At the PBE level, the Ag-Cu-Sn compound AgCuSn in I4/mmm shows a bulk elastic modulus of 69 GPa.
According to r²SCAN, the (110) surface of Nb2VCN2 in I4/mmm (4.3 Å film) has a surface formation energy of 1.34 J/m².
At the r²SCAN level, a neutral N vacancy (site 1 of 3) in Hf3Zr2N5 in R-3m (30-atom cell) shows a density of states N(E) averaged over approximately EF ± 0.4 eV of 0.307 states/eV per atom.
At the HSEsol level, an atomically thin sheet of BiSbSeTe₂ in R3m (3-layer stack) shows a calculated smallest valence-to-conduction band gap at the same k-point of 0.515 eV.
At the r²SCAN level, a (100) slab of cobalt platinum silicide (CoPtSi₂) in Pmn2₁ (slab thickness = 6.8 Å) (remark: doubtful: it includes the strain energy of another functional's geometry) shows a surface formation energy of 2.10 J/m².
At the r²SCAN level, the Ta-Nb-W-Co compound Ta₂NbWCo₁₂ in I4/mmm shows a density of states N(E) averaged over approximately EF ± 0.4 eV of 0.787 states/eV per atom.
At the PBEsol level, the (0001) surface of hcp Ru in P63/mmc (8.6 Å film) (remark: doubtful: it includes the strain energy of another functional's geometry) shows a surface formation energy of 3.12 J/m².
At the PBEsol level, SnGeSi₂O₈ in Pmmm shows an electron effective mass m* of 0.30 mₑ.